Compound & Symmetry & Method & Remark & Result \\
\hline
Ir₂₄CoMn₃ & R3̄m & r2SCAN meta-GGA & the magnetic order is undecided & maximum atomic magnetic moment μ_max 3.47 μ_B; μ_0M_s 0.00 T; magnitude of the spin polarisation of the Fermi-level density of states 0.00 %; magnetic energy difference ΔE = E_other − EFM (lowest-energy other order) -116 meV per magnetic atom \\
AlHg₃CuO₅ & P2₁ & r2SCAN+rVV10 & - & maximum atomic magnetic moment μ_max 0.59 μ_B; μ_0M_s 0.00 T; magnetic energy difference ΔE = E_other − EFM (lowest-energy other order) -25 meV per magnetic atom \\
Pd₂NiCo & P2/m & r2SCAN meta-GGA & - & maximum atomic magnetic moment μ_max 2.20 μ_B; μ_0M_s 0.75 T; magnitude of the spin polarisation of the Fermi-level density of states 65 %; magnetic energy difference ΔE = E_other − EFM (lowest-energy other order) 12 meV per magnetic atom \\
IrIn₂O₅ & C2/c & r2SCAN meta-GGA & - & maximum atomic magnetic moment μ_max 0.27 μ_B; μ_0M_s 0.00 T; magnitude of the spin polarisation of the Fermi-level density of states 0.00 %; magnetic energy difference ΔE = E_other − EFM (lowest-energy other order) -7 meV per magnetic atom \\
Cu₂MnCr₂WSr₃ & P3̄m1 & r2SCAN meta-GGA & - & maximum atomic magnetic moment μ_max 3.88 μ_B; magnitude of the spin polarisation of the Fermi-level density of states 6 % \\
Ni₂CoGe₂ & P2₁2₁2₁ & r2SCAN meta-GGA & - & maximum atomic magnetic moment μ_max 0.90 μ_B; μ_0M_s 0.00 T; magnitude of the spin polarisation of the Fermi-level density of states 0.00 %; magnetic energy difference ΔE = E_other − EFM (lowest-energy other order) -23 meV per magnetic atom \\
Sc₂FeCuO₅ & P6̄m2 & r2SCAN+U+rVV10 & - & maximum atomic magnetic moment μ_max 3.78 μ_B; μ_0M_s 0.00 T; magnetic energy difference ΔE = E_other − EFM (lowest-energy other order) -242 meV per magnetic atom \\
WTaFeMnSr₂Ba₂O₁₂ & P4̄ & r2SCAN meta-GGA & - & maximum atomic magnetic moment μ_max 3.95 μ_B; μ_0M_s 0.00 T; magnetic energy difference ΔE = E_other − EFM (lowest-energy other order) -16 meV per magnetic atom \\
Gd₂Sr₂O₅ & Pbam & r2SCAN meta-GGA & - & maximum atomic magnetic moment μ_max 6.85 μ_B; μ_0M_s 0.00 T; magnetic energy difference ΔE = E_other − EFM (lowest-energy other order) -2 meV per magnetic atom \\
WRuCu₂O₆ & P1̄ & r2SCAN meta-GGA & - & maximum atomic magnetic moment μ_max 0.84 μ_B; μ_0M_s 0.05 T; magnitude of the spin polarisation of the Fermi-level density of states 8 % \\
MnTiN & P4/nmm & r2SCAN meta-GGA & - & maximum atomic magnetic moment μ_max 2.97 μ_B; μ_0M_s 0.00 T; magnitude of the spin polarisation of the Fermi-level density of states 0.00 %; magnetic energy difference ΔE = E_other − EFM (lowest-energy other order) -80.1 meV per magnetic atom \\
BaMn3S4 & Cmc21 & r2SCAN meta-GGA & - & maximum atomic magnetic moment μ_max 4.16 μ_B; μ_0M_s 0.00 T; magnetic energy difference ΔE = E_other − EFM (lowest-energy other order) -146.7 meV per magnetic atom \\
Sr₆Ge & Pm & r2SCAN meta-GGA & - & maximum atomic magnetic moment μ_max 0.06 μ_B; μ_0M_s 0.00 T; magnitude of the spin polarisation of the Fermi-level density of states 0.00 % \\
Ga₂FeS₅ & Pnnm & r2SCAN+rVV10 & - & maximum atomic magnetic moment μ_max 3.30 μ_B; μ_0M_s 0.00 T; magnetic energy difference ΔE = E_other − EFM (lowest-energy other order) -109 meV per magnetic atom \\
Co₁₃Y₃B₂ & P6/mmm & r2SCAN meta-GGA & - & maximum atomic magnetic moment μ_max 1.92 μ_B; μ_0M_s 0.88 T; magnitude of the spin polarisation of the Fermi-level density of states 67 %; magnetic energy difference ΔE = E_other − EFM (lowest-energy other order) 4 meV per magnetic atom \\
Ti₂ZrO₅ & P2₁/c & r2SCAN+U & - & maximum atomic magnetic moment μ_max 0.63 μ_B; μ_0M_s 0.00 T; magnetic energy difference ΔE = E_other − EFM (lowest-energy other order) -20 meV per magnetic atom \\
Al₃Ru₄Fe & P4/mmm & r2SCAN meta-GGA & - & maximum atomic magnetic moment μ_max 3.07 μ_B; μ_0M_s 0.00 T; magnitude of the spin polarisation of the Fermi-level density of states 0.00 %; magnetic energy difference ΔE = E_other − EFM (lowest-energy other order) -66 meV per magnetic atom \\
AgRu₂P₃ & P2₁/m & r2SCAN+rVV10 & the magnetic order is undecided & maximum atomic magnetic moment μ_max 0.64 μ_B; μ_0M_s 0.00 T; magnitude of the spin polarisation of the Fermi-level density of states 0.00 %; magnetic energy difference ΔE = E_other − EFM (lowest-energy other order) -1 meV per magnetic atom \\
V₁₆Bi₃O₃₂ & P1 & r2SCAN+U & the magnetic order is undecided & maximum atomic magnetic moment μ_max 1.39 μ_B; μ_0M_s 0.46 T; magnetic energy difference ΔE = E_other − EFM (lowest-energy other order) 1 meV per magnetic atom \\
NiSbO₅P & P1̄ & r2SCAN+U+rVV10 & - & maximum atomic magnetic moment μ_max 1.71 μ_B; μ_0M_s 0.00 T; magnetic energy difference ΔE = E_other − EFM (lowest-energy other order) -3 meV per magnetic atom \\
AlGaScFeN₄ & I4/mmm & r2SCAN meta-GGA & - & maximum atomic magnetic moment μ_max 3.62 μ_B; μ_0M_s 0.00 T; magnetic energy difference ΔE = E_other − EFM (lowest-energy other order) -110 meV per magnetic atom \\
Sc₃FeNa₂O₇ & P6₃/mmc & r2SCAN+U & - & maximum atomic magnetic moment μ_max 3.75 μ_B; μ_0M_s 0.00 T; magnetic energy difference ΔE = E_other − EFM (lowest-energy other order) -271 meV per magnetic atom \\
Ta₃Se₄ & Pnnm & r2SCAN+rVV10 & - & maximum atomic magnetic moment μ_max 0.56 μ_B; μ_0M_s 0.00 T; magnitude of the spin polarisation of the Fermi-level density of states 0.00 %; magnetic energy difference ΔE = E_other − EFM (lowest-energy other order) -24 meV per magnetic atom \\
Li2Mn(CO3)2(O2) & P-1 & r2SCANh & - & maximum atomic magnetic moment μ_max 2.56 μ_B; μ_0M_s 0.00 T; magnetic energy difference ΔE = E_other − EFM (lowest-energy other order) -19 meV per magnetic atom \\